{"compound": "Hf3In5", "space_group": "Cmmm", "method": "r2SCAN meta-GGA", "Hf 5d partial density of states at the Fermi level per eV per Hf atom": 0.79, "In 5s partial density of states at the Fermi level per eV per In atom": 0.043, "In 5p partial density of states at the Fermi level per eV per In atom": 0.14}
{"compound": "trigonal LaAlUO6", "space_group": "P-31c", "method": "r2SCAN meta-GGA", "E_form [eV/atom]": -3.41}
{"compound": "triclinic C30H22N6", "space_group": "P-1", "method": "r2SCAN with spin–orbit coupling", "valence-band spin splitting Δ_v [meV]": 0.00, "linear spin-splitting coefficient for holes [eV Å]": 0.00, "SOC-induced conduction-band spin splitting [meV]": 0.00, "spin-splitting strength α in the conduction band [eV Å]": 0.00}
{"compound": "tetragonal Sc2IrZn", "space_group": "P4/mmm", "method": "r2SCAN meta-GGA", "Sc 3d partial density of states at the Fermi level per eV per Sc atom": 0.48, "Ir 5d partial density of states at the Fermi level per eV per Ir atom": 0.17, "Zn 3d partial density of states at the Fermi level per eV per Zn atom": 0.013}
{"compound": "zinc blende aluminum phosphide", "method": "r2SCAN meta-GGA", "bandgap pressure coefficient α_P [meV/GPa]": -19.8, "calculated volume deformation potential of the band gap a_V [eV]": 1.79, "calculated a_V (lowest direct gap) [eV]": -9.16, "bulk modulus [GPa]": 90.4, "experiment": "bulk modulus 95 GPa"}
{"compound": "trigonal BaAlIrO6", "space_group": "P312", "method": "r2SCAN meta-GGA", "Al–O nearest-neighbor distance [Å]": 1.90, "Ir–O nearest-neighbor distance [Å]": 1.90, "Ba–O nearest-neighbor distance [Å]": 2.69}
{"compound": "triclinic Rb2B4O7 (rubidium tetraborate)", "space_group": "P-1", "method": "r2SCAN shifted to the HSE06 gap", "refractive index at 589 nm nearly normal to the ac plane": 1.56, "refractive index at 589 nm in a direction 13° from the a axis": 1.57, "principal refractive index at 589 nm (axis inclined 23° to c)": 1.58}
{"compound": "orthorhombic Rb2AgInAs2", "space_group": "Ibam", "method": "r2SCAN with spin–orbit coupling", "valence-band spin splitting Δ_v [meV]": 0.00, "linear spin-splitting coefficient for holes [eV Å]": 0.00, "SOC-induced conduction-band spin splitting [meV]": 0.00, "spin-splitting strength α in the conduction band [eV Å]": 0.00}
{"compound": "tetragonal ordered Sc2Ga2.5Al0.5", "space_group": "P4/m", "method": "r2SCAN meta-GGA", "Sc 3d partial density of states at the Fermi level per eV per Sc atom": 0.74, "Ga 4s partial density of states at the Fermi level per eV per Ga atom": 0.032, "Ga 4p partial density of states at the Fermi level per eV per Ga atom": 0.25, "Al 3p partial density of states at the Fermi level per eV per Al atom": 0.16}
{"compound": "orthorhombic NiCrTiS4", "space_group": "Imma", "method": "r2SCAN meta-GGA", "net spin moment [μ_B/atom]": 0.28}
{"compound": "tetragonal Tl4USe5", "space_group": "I4/m", "method": "r2SCAN+rVV10", "splitting of the top two valence bands [eV]": 0.00}
{"compound": "trigonal CsKTcF6", "space_group": "P-31c", "method": "r2SCAN meta-GGA", "average partial charge on cesium by Bader partitioning [e]": 0.95, "average partial charge on potassium by Bader partitioning [e]": 0.91, "average partial charge on technetium by Bader partitioning [e]": 2.41, "average partial charge on fluorine by Bader partitioning [e]": -0.71}
{"compound": "tetragonal Cu2OI", "space_group": "I-42d", "method": "r2SCAN meta-GGA", "E_form [eV/atom]": -0.35}
{"compound": "monoclinic Co2MnTe3", "space_group": "P21/m", "method": "r2SCAN+rVV10", "Co 3d orbital occupancy per atom": 7.9, "normalized first moment of the occupied Co 3d projected density of states about E_F [eV]": -2.14, "Mn 3d orbital occupancy per atom": 5.6, "normalized first moment of the occupied Mn 3d projected density of states about E_F [eV]": -3.09, "Te 5s orbital occupancy per atom": 1.9, "normalized first moment of the occupied Te 5s projected density of states about E_F [eV]": -11.52}
{"compound": "cubic HfAl2", "space_group": "Fd-3m", "method": "r2SCAN meta-GGA", "remark": "metallic, and in good metals electrons carry most of the heat", "ratio of bulk modulus to shear modulus": 1.20, "longitudinal wave velocity [km/s]": 5.99, "v_t [km/s]": 3.77, "average acoustic velocity [km/s]": 4.15, "θ_Debye [K]": 479, "minimal lattice thermal conductivity (k_min) [W/m-K]": 1.1}
{"compound": "tetragonal Zr2TiZnN", "space_group": "P4/mmm", "method": "r2SCAN meta-GGA", "Zr local moment [μ_B]": 0.05, "Ti local moment [μ_B]": 0.38}
{"compound": "orthorhombic Y2SnSb", "space_group": "Cmcm", "method": "r2SCAN+rVV10", "mean atomic volume [Å³ per atom]": 28.5}
{"compound": "triclinic Ge2VF8", "space_group": "P-1", "method": "r2SCAN+U+rVV10", "bulk elastic modulus [GPa]": 16}
{"compound": "monoclinic Pt4BiP", "space_group": "C2/m", "method": "r2SCAN meta-GGA", "E_form [eV/atom]": -0.28}
{"compound": "monoclinic CuNpI6", "space_group": "C2/m", "method": "r2SCAN+rVV10", "in-plane electron effective mass [m_0]": 2.6, "electron DOS effective mass [m_0]": 5.5, "effective density of states in the conduction band at 300 K [per cm³]": 3.3e+20, "energy distance to the next-lowest conduction band with the same spin orientation [eV]": 0.49, "m_h* [m_0]": 2.2, "effective mass of holes within the layers [m_0]": 1.7}
{"compound": "Y3PtZn3Ge2", "space_group": "P-62m", "method": "r2SCAN meta-GGA", "density of electronic states at ε_F [per eV per atom]": 0.37}
{"compound": "orthorhombic VFe5Pt6", "space_group": "Cmmm", "method": "r2SCAN meta-GGA", "average partial charge on vanadium by Bader partitioning [e]": 1.28, "average partial charge on iron by Bader partitioning [e]": 0.73, "average partial charge on platinum by Bader partitioning [e]": -0.82}
{"compound": "cubic Fr2NaUCl6", "space_group": "Fm-3m", "method": "r2SCAN+U shifted to the HSE06 gap", "static refractive index n(0)": 1.72, "high-frequency dielectric constant ε_∞": 2.95, "refractive index at 589 nm": 1.76, "Abbe coefficient": 16, "absorption threshold for vertical transitions at α = 1 μm⁻¹ [eV]": 2.99, "calculated absorption onset energy minus bandgap [eV]": 0.15}
{"compound": "triclinic C7H7LaN2O8", "space_group": "P-1", "method": "r2SCAN+rVV10", "O 2p orbital occupancy per atom": 4.7, "barycentre of the filled part of the O 2p band referenced to the valence band edge E_v [eV]": -3.05, "N 2p orbital occupancy per atom": 3.5, "barycentre of the filled part of the N 2p band referenced to the valence band edge E_v [eV]": -3.97, "H 1s orbital occupancy per atom": 0.5, "barycentre of the filled part of the H 1s band referenced to the valence band edge E_v [eV]": -6.08}